DFT results

Q: What does r2SCAN give for CaAl$_{12}$ (I4/mmm, #139)?
A: The O adsorption energy (r2SCAN) is -2.102 eV.

Q: What does r2SCAN give for Ta$_{44}$MnB$_{90}$ (C2/m, #12)?
A: The ΔE$_{f}$ is -0.68 eV/atom.